DFT results

The etch step (*O)3Si(OCH3) + HF(g) + HF(g) → (*O)2SiF(OCH3) + *OH + HF(g) (HF breaking the Si-O back bond, with a second HF as the proton's relay) on α-cristobalite SiO2(101) with 4.9 OCH3 per nm² (1.63 nm² cell) was studied in rev-vdW-DF2//r2SCAN+rVV10 (remark: r2SCAN+rVV10 missed its lab check on barriers), where its activation barrier (from the adsorbed state) equals 1.11 eV, its transition-state energy (relative to the separated reactants) equals 0.16 eV and its reverse barrier (from the adsorbed products) equals 0.05 eV.

The etch step (*Ge)(*GeH)2GeH + NH3(g) → (*GeH)2GeH(NH2) + *GeH (NH3 breaking the Ge-Ge back bond) on (110)-oriented germanium in which every top surface atom carries one H atom (supercell cross-section 1.36 nm²) was studied in HSE06-D3(BJ)//r2SCAN+rVV10 (remark: r2SCAN+rVV10 missed its lab check on barriers), where its activation barrier (from the adsorbed state) equals 1.48 eV, its transition-state energy (relative to the separated reactants) equals 1.32 eV, its reverse barrier equals 0.38 eV and its overall barrier (largest rise from any state to a later one) equals 1.48 eV.